Computed values

formula; symmetry; measured; theory; result
CrGeMoO6; P4_2nm; -; r²SCAN+U; "DOS effective mass md* of the conduction band 3.4 mₑ; effective density of states in the conduction band at 300 K 1.6e+20 cm⁻³; CB1–CB2 separation within the CBM spin channel 0.49 eV; mh* 2.8 mₑ; density of states effective mass of holes 4.2 mₑ; effective density of states in the valence band at 300 K 2.1e+20 cm⁻³"
GaNbNi6; P-6m2; -; r²SCAN; "ε1 at 633 nm -3.0; imaginary part of the relative permittivity at 633 nm 36"
PtIrI6Br; P312; -; r²SCAN+rVV10; mean atomic volume 36.2 Å³/atom
PdPt2Si2Sr; P-3m1; -; r²SCAN; "modulus of the palladium nuclear quadrupole coupling e²Qq/h 39.5 MHz; highest pure quadrupole resonance frequency of palladium 11.9 MHz; principal EFG component Vzz at the Si site 3.44 ×10²¹ V/m²; Si-site field-gradient asymmetry parameter 0.00"
LaPuNIBr2; C2/m; -; r²SCAN+rVV10; "modulus of the nitrogen nuclear quadrupole coupling e²Qq/h 1.02 MHz; highest pure quadrupole resonance frequency of nitrogen 0.980 MHz; principal EFG component Vzz at the I site 6.30 ×10²¹ V/m²; I-site field-gradient asymmetry parameter 0.14; modulus of the iodine nuclear quadrupole coupling e²Qq/h 105 MHz; highest pure quadrupole resonance frequency of iodine 31.3 MHz"
AuS2Ta; P6_3/mmc; -; r²SCAN; "number of electrons in occupied 5d states per Au atom 9.6; barycentre of the filled part of the Au 5d band referenced to the Fermi energy -4.22 eV; number of electrons in occupied 5d states per Ta atom 4.1; barycentre of the filled part of the Ta 5d band referenced to the Fermi energy -3.55 eV; number of electrons in occupied 3p states per S atom 4.5; barycentre of the filled part of the S 3p band referenced to the Fermi energy -4.89 eV"
CLa6Zn2; P2_1/c; -; r²SCAN; "principal EFG component Vzz at the Zn site 3.13 ×10²¹ V/m²; Zn-site field-gradient asymmetry parameter 0.27; modulus of the zinc nuclear quadrupole coupling e²Qq/h 9.23 MHz; highest pure quadrupole resonance frequency of zinc 2.73 MHz; principal EFG component Vzz at the C site 0.15 ×10²¹ V/m²; C-site field-gradient asymmetry parameter 0.79"
monoclinic InSe; C2/m; InSe (phase not stated): band gap = 1.26 eV (direct); r²SCAN; bandgap (r2SCAN, SOC not included) 1.28 eV
F4O2Zn2; C2/m; -; r²SCAN+rVV10 shifted to the HSE06 gap; "RI (long-wavelength limit) 1.40; ion-clamped dielectric constant 1.97; refractive index at 589 nm 1.41; long-wavelength birefringence 0.117; birefringence value (Δn) at λ = 589 nm 0.122; Abbe number Vd 70"
Sc2TiPd9; P4/mmm; -; r²SCAN; K0 170 GPa
Mg2O3Zn; P-3m1; -; GW (G0W0@r²SCAN); calculated band-gap energy 5.93 eV
Ca5Au6; Immm; -; r²SCAN; "plasma frequency ωp 4.20 eV; rms Fermi velocity ⟨v_F²⟩^(1/2) 5.73 ×10⁵ m/s; ρ0 × λ 17.4 ×10⁻¹⁶ Ω m²; lowest Drude plasma frequency 3.91 eV; highest plasma frequency ωp in any direction 4.48 eV; resistivity scaling figure of merit ρλ for the best axis 16.3 ×10⁻¹⁶ Ω m²"